DFT results

Within AM05, cubic AlFeMnTi in F-43m is found to have a magnetic moment of 0.51 μB/atom. Within DFT-PBEsol, Ti4IrCo in P4/mmm is found to have a magnetic moment of 0.02 μB/atom. Within rVV10, rhombohedral OsLi2Cl6 in R-3 is found to have a magnetic moment of 0.22 μB/atom. Within PBEsol+SOC, Pu2Pd2In in P4/mbm (remark: not the ground state) is found to have a magnetic moment of 1.95 μB/atom. A two-dimensional structure of rhombohedral Pt3MnO8 in R-3m (2 monolayers) was studied in HSEsol (remark: not the ground state), where its magnetic moment equals 0.25 μB/atom. Within DFT (r2SCAN), a (100)-oriented tetragonal NiCoMo2 surface in I4/mmm (3.7 Å thick layer) is found to have a magnetic moment of 0.03 μB/atom. a (11-20)-oriented trigonal AgCo surface in P3m1 (4.0 Å thick layer) was studied in hybrid DFT (HSE06) (remark: doubtful: the cells may be in different spin or electronic states, so their differences needn't come from the stated change), where its magnetic moment equals 1.06 μB/atom. Within DFT-PBEsol, rhombohedral OsKF6 in R-3m is found to have a magnetic moment of 0.38 μB/atom. A (001) surface slab of MnYGe (approximately 14 Å thick, indexed in the ordered unit cell, with Mg on the outermost Y sites) was studied in HISS, where its magnetic moment equals 1.30 μB/atom. a (010)-oriented orthorhombic CoFe2Mn2 surface in Fmmm (5.9 Å thick layer) was studied in DFT-PBEsol (remark: doubtful), where its magnetic moment equals 1.13 μB/atom. A two-dimensional structure of trigonal MnSeTe in P3m1 (3 monolayers) was studied in DFT (LDA), where its magnetic moment equals 0.78 μB/atom. RuCu3Ni5 in Imm2 was studied in DFT (r2SCAN), where its magnetic moment equals 0.57 μB/atom. Within DFT-PBEsol, a (010)-oriented monoclinic PtRh3Mn surface in P21/m (5.7 Å thick layer) (remark: not the ground state) is found to have a magnetic moment of 0.58 μB/atom. Within DFT-PBEsol, trigonal OsCrKO6 in P312 (remark: not the ground state) is found to have a magnetic moment of 0.23 μB/atom. Within DFT (r2SCAN), a (010)-oriented monoclinic Li3SbNi2O6 surface in C2/m (13.4 Å thick layer) is found to have a magnetic moment of 0.33 μB/atom. a (100)-oriented monoclinic Co7V3 surface in C2/m (12.4 Å thick layer) was studied in DFT (LDA) (remark: doubtful), where its magnetic moment equals 0.17 μB/atom. Within DFT (r2SCAN), the (110) surface of Heusler Co2MnGa in Fm-3m (8.0 Å film) is found to have a magnetic moment of 1.36 μB/atom. Within DFT (r2SCAN), a (110)-oriented tetragonal AlFe5Ti4 surface in P4/mmm (4.1 Å thick layer) (remark: doubtful) is found to have a magnetic moment of 0.50 μB/atom. The (100) surface of CoPt4Ni4 in I4/mmm (11.9 Å film) was studied in DFT (r2SCAN), where its magnetic moment equals 0.81 μB/atom. Within hybrid DFT (HSE06), a sheet of Fe2Ga2S5 in P63/mmc (2 layers) (remark: not the ground state) is found to have a magnetic moment of 0.89 μB/atom. A (0001) surface slab of Ni2Fe7 (~7 Å thick ({111} of the parent cubic lattice), outermost Fe replaced by Mn) was studied in PBEsol+SOC, where its magnetic moment equals 2.46 μB/atom. Within DFT (LDA), a (11-20)-oriented hexagonal NiCo surface in P-6m2 (7.3 Å thick layer) is found to have a magnetic moment of 1.18 μB/atom. Within DFT-PBEsol, trigonal NiZn2Li3Na3O6 in P31m is found to have a magnetic moment of 0.13 μB/atom. Within vdW-DF-cx, a (001)-oriented monoclinic CuNi surface in C2/m (8.5 Å thick layer) is found to have a magnetic moment of 0.15 μB/atom. Within DFT-PBEsol, a (001)-oriented orthorhombic Pt6MnTi5 surface in Immm (5.9 Å thick layer) (remark: doubtful) is found to have a magnetic moment of 0.21 μB/atom. The (100) surface of MnNi5 in Cmmm (7.0 Å film) was studied in DFT-PBEsol, where its magnetic moment equals 1.11 μB/atom. orthorhombic MnTi3Zr2Sc2P4 in Cmm2 was studied in DFT (r2SCAN), where its magnetic moment equals 0.14 μB/atom. Within DFT-PBEsol, a (0001) surface slab of Ni9Pt2Mn (~12 Å thick ({111} of the parent cubic lattice), outermost Ni replaced by Fe) is found to have a magnetic moment of 1.33 μB/atom. a (0001)-oriented hexagonal Fe3Si surface in P63/mmc (6.1 Å thick layer) was studied in HSEsol, where its magnetic moment equals 1.98 μB/atom. Within hybrid DFT (HSE06), Ni4Cu3 in I4/mmm is found to have a magnetic moment of 0.38 μB/atom. Within DFT (r2SCAN), a (100)-oriented tetragonal FeNi3 surface in P4/nmm (4.9 Å thick layer) is found to have a magnetic moment of 1.32 μB/atom. Within DFT (r2SCAN), orthorhombic Fe5Sb4 in Imm2 is found to have a magnetic moment of 1.32 μB/atom.